Simulation summary

Q: What does rMS-RPBEl give for HfTaSi2C4(11-20) [P3m1] (4.9 Å film) (remark: doubtful: it includes the strain energy of another functional's geometry)?
A: The E_surf is 1.81 J/m2.

Q: What does HISS give for the (010) surface of CoPS [P21/c] (13.4 Å film) (remark: doubtful: it includes the strain energy of another functional's geometry)?
A: The E_surf is 1.61 J/m2.

Q: What does GAM give for Nb5In2(100) [C2/m] (5.0 Å film) (remark: doubtful: it includes the strain energy of another functional's geometry)?
A: The E_surf is 2.38 J/m2.

Q: What does PBEsol give for InCu3O2(110) [Cmce] (4.6 Å film)?
A: The E_surf is 0.42 J/m2.

Q: What does MEAM (force field) give for Fe2CoNi4(110) [I4/mmm] (7.0 Å film)?
A: The E_surf is 2.06 J/m2.

Q: What does HSE06 give for Sr2ScBiO6(010) [P21/c] (8.7 Å film)?
A: The E_surf is 1.19 J/m2.

Q: What does PBEsol give for the (100) surface of CsK2AsO4 [I-42m] (15.9 Å film)?
A: The E_surf is 0.33 J/m2.

Task: estimate the LDA result for the (010) surface of Pb5CdS6 [C2/m] (18.5 Å film) (remark: doubtful: it includes the strain energy of another functional's geometry).
Answer: E_surf 0.56 J/m2

Q: What does MEAM (force field) give for the (11-20) surface of Co3Ni [R-3m] (6.1 Å film)?
A: The E_surf is 2.04 J/m2.

Q: What does HSE06 give for the (001) surface of Y3Ge2Si2 [C2/m] (6.7 Å film) (remark: doubtful: it includes the strain energy of another functional's geometry)?
A: The E_surf is 1.03 J/m2.

Q: What does PET-OMat-S (machine-learned potential) give for Mn3Ni2(101) [P4/mmm] (10.8 Å film)?
A: The E_surf is 2.27 J/m2.

Q: What does optB88-vdW give for BaI4(100) [P-1] (17.2 Å film) (remark: doubtful: it includes the strain energy of another functional's geometry)?
A: The E_surf is 0.28 J/m2.

Q: What does r2SCAN give for the (101) surface of Mg2NbPd3 [P4/mmm] (14.1 Å film)?
A: The E_surf is 1.73 J/m2.

Q: What does PBEsol give for the (001) surface of Ba8AuIn2 [C2/m] (7.6 Å film)?
A: The E_surf is 0.51 J/m2.

Q: What does SevenNet-l3i5 (machine-learned potential) give for the (110) surface of Co5GaAl4 [P4/mmm] (4.0 Å film)?
A: The E_surf is 1.77 J/m2.

Q: What does EAM (force field) give for Ti2PdNi2(100) [P4/mbm] (6.7 Å film)?
A: The E_surf is 1.54 J/m2.

Task: estimate the PBEsol result for the (100) surface of SrAu2Al2 [I4/mmm] (8.6 Å film).
Answer: E_surf 1.11 J/m2

Task: estimate the HISS result for ordered ScP0.5As0.5(11-20) [R-3m] (5.6 Å film) (remark: doubtful: it includes the strain energy of another functional's geometry).
Answer: E_surf 1.77 J/m2

Task: estimate the GAM result for the (10-11) surface of CoPd [R-3m] (9.1 Å film) (remark: doubtful: it includes the strain energy of another functional's geometry).
Answer: E_surf 1.36 J/m2

Task: estimate the r2SCAN+D3(BJ) result for the (100) surface of La2Rh2Au [P4/mbm] (7.4 Å film).
Answer: E_surf 1.44 J/m2

Task: estimate the r2SCAN result for Hf2CBi(11-20) [P63/mmc] (6.8 Å film).
Answer: E_surf 1.63 J/m2

Task: estimate the HSE06 result for ordered Mg0.25Zn0.75Se0.75Te0.25(11-20) [P3m1] (8.2 Å film).
Answer: E_surf 0.28 J/m2

Q: What does r2SCAN give for Cd5ZnSe6(10-10) [P31m] (6.4 Å film)?
A: The E_surf is 0.36 J/m2.

Q: What does r2SCAN give for the (11-20) surface of MgLaCuP2 [P3m1] (8.2 Å film)?
A: The E_surf is 0.97 J/m2.

Task: estimate the r2SCAN result for the (11-20) surface of Mg2ScPd2 [P-3m1] (9.0 Å film).
Answer: E_surf 1.13 J/m2

Q: What does PBEsol give for La5PtZn4(110) [P4/mmm] (7.8 Å film) (remark: doubtful: the cells may differ in a second way, such as a distortion that only some of them made, so their differences needn't come from the stated change)?
A: The E_surf is 0.91 J/m2.

Q: What does PBEsol give for Ba2SrMg(110) [P4/mmm] (9.2 Å film)?
A: The E_surf is 0.42 J/m2.

Q: What does r2SCAN give for SrBe2N2(100) [I4/mcm] (5.6 Å film)?
A: The E_surf is 2.12 J/m2.

Q: What does PBEsol give for AgZn4(110) [I4/m] (8.7 Å film)?
A: The E_surf is 1.13 J/m2.

Q: What does MACE-MPA-0 (machine-learned potential) give for the (0001) surface of FeCo3Ni3 [P63/m] (10.0 Å film)?
A: The E_surf is 2.13 J/m2.

Task: estimate the PET-MAD-S 1.6 (machine-learned potential) result for Ti3Zn2O(001) [P4132] (8.4 Å film).
Answer: E_surf 2.21 J/m2

Q: What does PBEsol give for the (100) surface of BaZn2Bi2 [I4/mmm] (5.0 Å film)?
A: The E_surf is 0.52 J/m2.